PET-OMAD-S (machine-learned potential) gives orthorhombic SnSrSSe in Pmm2, No. 25 a Hill-averaged shear modulus G_H of 17.39 GPa, an E_VRH of 46.18 GPa, an isotropic Poisson ratio (VRH) of 0.328, a longitudinal sound velocity v_l (polycrystalline) of 3.746 km s⁻¹, a polycrystalline shear wave velocity of 1.897 km s⁻¹ and an elastic Debye temperature θ_D of 210.4 K.
r2SCAN gives Ti2NbIr in P42/mmc an electrical resistivity at 300 K of 77 μΩ cm.
PBEsol gives triclinic PbIn2I5Cl in P1, No. 1 an electron effective mass m* of 1.24 m_e.
r2SCAN predicts that B-type Sc2O3 in C2/m, No. 12 has a shortest O–neighbor distance in the first coordination shell of 2.035 angstrom and a distance from O to its farthest first-shell neighbor of 2.525 angstrom.